Calculated properties

- free-standing rutile (P42/mnm) SnO₂(110) slab with 6 cation layers, dopants in the second cation layer: 1 Zn for Sn and 1 O vacancy in a bare 2×1 cell of 43 Å²: r²SCAN+rVV10 (remark: not checked against measurements) site-averaged zinc effective coordination number 5.0, average Zn–ligand distance in the first coordination shell 2.035 Å, average Bader charge on the zinc atoms 1.36 e, d_min(Zn–V_O) 2.21 Å, change in bond vectors far from the dopant atoms (mean) 0.01 Å